NNb3O2 (space group P4/mmm) by RPA@r2SCAN → E_mix (ref. NbO and NbN, both Pm-3m) -104.6 meV per atom
N2Nb3O (space group P4/mmm) by MACE-MPA-0 (machine-learned potential) (remark: doubtful: the cell and its end members may not have kept one structure) → E_mix (ref. NbO and NbN, both Pm-3m) 36.80 meV per atom